compound; space group; case; theory; remark; ⁶⁹Ga isotropic hyperfine coupling [MHz]; axial hyperfine coupling constant b of ⁶⁹Ga (with A∥ = a + 2b) [MHz]
wurtzite GaN; P6_3mc, #186; indium–vacancy defect pair (In_Ga–V_N), charge +2, spin 1/2, about Cs symmetry, nucleus: Ga with 4 N at 1.92 to 1.95 Å, 3.22 Å from the atom with the most spin; DD-PBE0 on HSE06 geometries; "rough, as it's sensitive to the k-mesh; the isotropic part lacks core polarization"; 23.4; 0.93